When orthorhombic BaMg2TeS2 [Immm] is calculated with PET-OMat-S (machine-learned potential), the energy of mixing ΔE_mix (reference states: BaMg2S3 and BaMg2Te3, both in space group Immm) is 9.247 meV atom⁻¹.